Calculated properties

Formula	Symmetry	System	Method	Remark	Result
Y2FePt3Si4	C222, orthorhombic	lanthanum substituting for yttrium, 1 of 6 replaced	HSE06	-	electronic DOS in a window of about ±0.4 eV centered on the Fermi energy 0.291 states/eV per atom
MgScGa	P31m, trigonal	neutral magnesium monovacancy, supercell of 27 atoms	r2SCAN	-	electronic DOS in a window of about ±0.4 eV centered on the Fermi energy 0.436 states/eV per atom
Sn2S3Te	Pm	Bi substituting for Sn (site 2 of 4), 1 in 8	MS-PBEl	-	electronic DOS in a window of about ±0.4 eV centered on the Fermi energy 0.200 states/eV per atom
TaNbW2C3	R3m, rhombohedral	silicon substituting for carbon (site 3 of 3), 1 of 12 replaced	r2SCAN+SOC	-	electronic DOS in a window of about ±0.4 eV centered on the Fermi energy 0.424 states/eV per atom
Pt3In	P63/mmc, hexagonal	neutral indium monovacancy, supercell of 24 atoms	HISS	-	electronic DOS in a window of about ±0.4 eV centered on the Fermi energy 0.681 states/eV per atom
cubic Laves phase LaAl2	Fd-3m, cubic	neutral interstitial nitrogen atom, supercell of 24 atoms	r2SCAN+SOC	-	electronic DOS in a window of about ±0.4 eV centered on the Fermi energy 0.516 states/eV per atom
Hf5Ti5Ge6	Amm2	neutral Hf vacancy (next to 5 Ge, 5 Hf and 5 Ti), 32-atom cell	HSE06	-	electronic DOS in a window of about ±0.4 eV centered on the Fermi energy 0.402 states/eV per atom
Y8SiTe3Se3	R-3m, rhombohedral	neutral selenium-on-tellurium antisite defect, supercell of 30 atoms	rev-vdW-DF2	-	electronic DOS in a window of about ±0.4 eV centered on the Fermi energy 0.472 states/eV per atom
Rb2PdPtO4	Pm, monoclinic	neutral platinum monovacancy, supercell of 32 atoms	r2SCAN-L	doubtful: the average over energy may be far from the value at the Fermi level itself, and can even change the other way	electronic DOS in a window of about ±0.4 eV centered on the Fermi energy 0.764 states/eV per atom
RuCo5Cu2	P-6m2, hexagonal	gold substituting for copper, 25% Au-doped	PBEsol	-	electronic DOS in a window of about ±0.4 eV centered on the Fermi energy 1.037 states/eV per atom; spin polarization near E_F -35.67 %; total magnetization of the cell 15.98 Bohr magnetons; largest on-site spin moment 1.681 Bohr magnetons
Ir3Rh5Co8	P3m1, trigonal	copper substituting for cobalt (site 8 of 8), 12.5% Cu-doped	r2SCAN	-	electronic DOS in a window of about ±0.4 eV centered on the Fermi energy 0.940 states/eV per atom; spin polarization near E_F -26.67 %; total magnetization of the cell 15.35 Bohr magnetons; largest on-site spin moment 2.132 Bohr magnetons
ZnGa8Al2	Cmmm, orthorhombic	tin substituting for aluminum, 1 of 6 replaced	r2SCAN	-	electronic DOS in a window of about ±0.4 eV centered on the Fermi energy 0.353 states/eV per atom
YCuSi	Pmmm, orthorhombic	neutral interstitial boron atom, supercell of 24 atoms	PBEsol	-	electronic DOS in a window of about ±0.4 eV centered on the Fermi energy 0.488 states/eV per atom
DyNi4Cd	F-43m, cubic	yttrium substituting for dysprosium, 1 of 4 replaced	HSE12s	not the ground state	electronic DOS in a window of about ±0.4 eV centered on the Fermi energy 0.380 states/eV per atom; spin polarization near E_F -17.98 %; total magnetization of the cell 28.75 Bohr magnetons; largest on-site spin moment 4.944 Bohr magnetons
MnCoPd2Ni6	C2, monoclinic	-	BEEF-vdW	-	electronic DOS in a window of about ±0.4 eV centered on the Fermi energy 1.200 states/eV per atom; spin polarization near E_F -55.04 %; largest on-site spin moment 3.364 Bohr magnetons
Sr3Pt	P312	Ag substituting for Pt, 1 in 6	HSEsol+SOC	-	electronic DOS in a window of about ±0.4 eV centered on the Fermi energy 0.564 states/eV per atom
PrAuAl	Pnma, orthorhombic	-	HSE06	-	electronic DOS in a window of about ±0.4 eV centered on the Fermi energy 0.511 states/eV per atom; spin polarization near E_F -8.59 %; largest on-site spin moment 2.070 Bohr magnetons
CrTi2Ge2	P4/mbm, tetragonal	-	r2SCAN	-	electronic DOS in a window of about ±0.4 eV centered on the Fermi energy 0.509 states/eV per atom
Nb6PtAg	Pm-3	Au substituting for Pt, 1 in 4	HISS	-	electronic DOS in a window of about ±0.4 eV centered on the Fermi energy 0.843 states/eV per atom
TiCoSi	P-62m, hexagonal	silver substituting for titanium, 1 of 9 replaced	LDA	doubtful: the average over energy may be far from the value at the Fermi level itself, and can even change the other way	electronic DOS in a window of about ±0.4 eV centered on the Fermi energy 0.745 states/eV per atom
TiS	P63/mmc	-	PBEsol	-	electronic DOS in a window of about ±0.4 eV centered on the Fermi energy 0.564 states/eV per atom
Ta6C3N	R3	B substituting for C (site 3 of 3), 1 in 12	OFR2	-	electronic DOS in a window of about ±0.4 eV centered on the Fermi energy 0.395 states/eV per atom
Y4P2TeSe	C2/m	-	PBEsol	-	electronic DOS in a window of about ±0.4 eV centered on the Fermi energy 0.372 states/eV per atom; energy of mixing ΔE_mix (reference states: Y2PTe and Y2PSe, both in space group P63/mmc) 11.28 meV per atom
Sn2Si5C2Ge5	P1, triclinic	neutral germanium-on-tin antisite defect (next to 4 Ge), supercell of 28 atoms	SOGGA	-	electronic DOS in a window of about ±0.4 eV centered on the Fermi energy 0.117 states/eV per atom